HgLi (R-3m), neutral missing Hg atom (v_{Hg}), lithium-rich, 32 atoms/cell by MACE-MPA-0 (machine-learned potential) (remark: doubtful: it relaxed to a cell whose proportions differ from the given one's by over 8%) -> formation enthalpy 0.14 eV